First-principles data

1. Pt in Fm-3m, large two-dimensional adatom island on the (111) face, unreconstructed, Wulff shape at 0 K from the A step (close-packed, with a square microfacet), the B step (close-packed, with a triangular microfacet) and the open step along [11-2]: DFT-PBEsol (remark: the same calculation in r2SCAN+rVV10 missed its lab check) island shape anisotropy (largest width over smallest width) 1.15, relative contribution of A-type edges to the island's boundary length 29 %, B-step fraction of the island perimeter 71 %, open [11-2] step share of the island perimeter 0.0 %